PET-OMat-S (machine-learned potential) run on Mo6 S8 U1 (R-3), biaxially strained by +2% in the (10-10) plane finished: atomic volume = 18 A^3/atom